crystal, space group, method, mean Cs Bader volume [Å3], mean Rb Bader volume [Å3], mean F Bader volume [Å3]
ordered Cs₀.₆₂₅Rb₀.₃₇₅F, "R3̄m, No. 166", r2SCAN meta-GGA, 35.4, 27.3, 18.3